When the Ca_{Al}-Mg_{Al} associate in wurtzite AlN [No. 186] (charge 0, spin 1, about Cs symmetry, nucleus: N with 3 Al at 1.92 to 1.94 Å and 1 Ca at 2.22 Å, with the most spin) is calculated with r2SCAN on HSE06 geometries (remark: the ground state is unsure), the quadrupole coupling eQVzz/h of ¹⁴N is 4.53 MHz and the net spin on the atom (in its Voronoi cell) is 0.686 electrons.